Computed values

crystal  space group  functional  remark  formation energy from the elements [eV/atom]
W2V2S2Te5Se  Cm, #8  SG4  doubtful: it includes the strain energy of another functional's geometry  -0.4
Ca3Ir2Ge4  C2/m, #12  SevenNet-l3i5 (machine-learned potential)  -  -0.7
CoAg  P-3m1, #164  HSE06 hybrid DFT  doubtful: it includes the strain energy of another functional's geometry  0.1
PbSnSTe  P21/m, #11  TM  doubtful: it includes the strain energy of another functional's geometry  -0.4
Co5Pd3  I4/mmm, #139  HSE06 hybrid DFT  doubtful: it includes the strain energy of another functional's geometry  -0.2
MgCo2B2  I4/mmm  GGA-PBEsol  -  -0.3
WRh3  I4/mmm, #139  GGA-PBEsol  -  -0.3
ordered YTe0.5Se0.5  P63/mmc, #194  GGA-PBEsol  -  -1.7
Zn6S2TeSe3  P1, #1  HSE06 hybrid DFT  -  -0.8
HfW3N2  P4mm, #99  r2SCAN+SOC  -  -0.6
TiTe  Pnma  PET-MAD-S 1.6 (machine-learned potential)  -  -0.8
Cd2OTe  I-42d, #122  revTPSS  doubtful: it includes the strain energy of another functional's geometry  -0.6